Computed values

| Formula | System | Method | Mean Mo-Cl bond length between added atoms and substrate [Å] |
|---|---|---|---|
| bcc Mo(211) with one adsorbed Cl atom per cell | 146 Å² surface cell | DFT (r2SCAN) | 2.47 |